Simulation summary

Q: What does LDA+U give for Cr1 Li2 O4 [No. 63]?
A: The calculated bandgap energy is 2.59 eV.

Q: What does PBE give for ordered SnSe0.2Te0.8 [No. 166] ((0001) in-plane biaxial strain of -0.5%)?
A: The calculated bandgap energy is 0.00 eV.

Q: What does HSE06@PBE give for ilmenite-type LiTaO3 [No. 148]?
A: The calculated bandgap energy is 6.26 eV.
When LiTaO3 (R3c) is measured, the band gap is 4.7 eV.

Q: What does PBEsol give for B2 P3 Sc1 [No. 63] (lattice fixed to that of AlB2P3)?
A: The calculated bandgap energy is 0.00 eV.

Task: estimate the GW (G0W0 from PBE) result for cubic PbTiO3 [No. 221].
Answer: calculated bandgap energy 2.82 eV

Task: estimate the optB88-vdW result for face-centered cubic Ti.
Answer: calculated bandgap energy 0.00 eV
Experiment gives Ti (hexagonal) a band gap of 0 eV (a metal, no gap).

Task: estimate the PBEsol result for Cd1 Hg1 S4 Zn2 [No. 156].
Answer: calculated bandgap energy 0.50 eV

Task: estimate the WC result for Ni1 Si1 [No. 59] (+2.4% [010] uniaxial strain, lateral dimensions fixed).
Answer: calculated bandgap energy 0.00 eV
In the lab, unstrained Ni1 Si1 (Pnma) shows a band gap of 0 eV (metallic, no gap).